When monoclinic LiCr2Te4 (C2/m) is calculated with DFT-PBE, the crystallographic density Dx is 5.87 g/cm³, the ΔE vs. competing phases is -5 meV atom⁻¹, the cohesive energy (E_coh) is 3.17 eV per atom and the density of states at the Fermi level is 0.34 per eV per atom.
When ZrNF (P3m1) is calculated with rev-vdW-DF2, the crystallographic density Dx is 4.50 g/cm³.
When trigonal disodium dichromate (P-31m) is calculated with DFT-PBE, the crystallographic density Dx is 2.23 g/cm³ and the cohesive energy (E_coh) is 4.82 eV per atom. When Na2Cr2O7 (P-1) is measured, the density is 2.52 g/cm³ (286 K) and the cohesive energy is 4730.6 kJ/mol (298 K).
We ran DFT-r2SCAN on monoclinic NaBa2O(BO3) (C2/c) and found that its crystallographic density Dx is 4.86 g/cm³, its ΔE vs. competing phases is 59 meV atom⁻¹ and its cohesive energy (E_coh) is 5.52 eV per atom.